{"compound": "OH-terminated amorphous HfO2 (6.7 OH nm⁻²)", "system": "reaction O-H* + HfCp(OMe)3 → O-Hf(C5H5)(OMe)2* + MeOH (HfCp(OMe)3 = (cyclopentadienyl)trimethoxohafnium) at a full inhibitor layer of butanethiol (bound by BuSH + OH* → C4H9S* + H2O; 3.3 per nm²), slab cell with a surface area of 1.19 nm²", "method": "rev-vdW-DF2//r2SCAN+rVV10", "remark": "not checked against measurements; a surface atom is drawn up, over an unknown barrier; one patch of a glass that a learned potential made", "reaction energy to the adsorbed products, relative to the separated reactants [eV]": 0.23, "overall reaction energy, separated reactants to separated products [eV]": 0.78}
{"compound": "bare TiN(100)", "system": "reaction MoCl5 → MoCl4* + Cl* at a full inhibitor layer of iodoethane (bound by EtI → C2H5* + I*; 1.7 per nm²), less one molecule per cell,, 1.78 nm² cell", "method": "rev-vdW-DF2//r2SCAN+rVV10", "remark": "not checked against measurements; an unconfirmed saddle; its electronic state is in doubt; the inhibitors move aside, over an unknown barrier", "apparent barrier (transition state vs. separated reactants) [eV]": -4.43, "activation energy from the adsorbed state [eV]": 1.00, "transition-state destabilization by the inhibitor (positive if raised), inhibited minus uninhibited surface at their respective best sites [eV]": 0.39}
{"compound": "OH-terminated amorphous SiO2 (4.1 OH nm⁻²)", "system": "reaction AlHMe2 → AlC2H6* + H* (AlHMe2 = hydridodimethylaluminium) at a full inhibitor layer of (dimethylamino)trimethylsilane (bound by SiMe3(NMe2) + H* → SiC3H9* + C2H7N; 2.8 per nm²), slab cell with a surface area of 1.45 nm²", "method": "r2SCAN+rVV10", "remark": "one patch of a glass that a learned potential made; the slab has a lower form", "H–Si distance between the reacting atoms in the transition state [Å]": 1.50, "O–Si distance between the reacting atoms in the transition state [Å]": 1.75, "Al–O distance between the reacting atoms in the transition state [Å]": 2.38, "Al–H distance between the reacting atoms in the transition state [Å]": 2.22}